DFT results

compound	symmetry	method	result
lithium scandium fluoride (Li₃ScF₆)	No. 165	r2SCAN	average Bader charge of Li 0.92 e; average Bader charge of Sc 2.25 e; average Bader charge of F -0.83 e
Ta6Cr5Mn	Immm	r2SCAN	μ_Mn 0.50 Bohr magnetons
niobium vanadium sulfide (Nb₃VS₆)	No. 182	r2SCAN	magnetic moment 0.00 Bohr magnetons per atom
intermetallic CaZrZn₁₇	No. 160	r2SCAN	reflectivity (450 nm) 64 %; reflectivity (550 nm) 59 %; reflectivity (633 nm) 60 %; reflectivity (650 nm) 60 %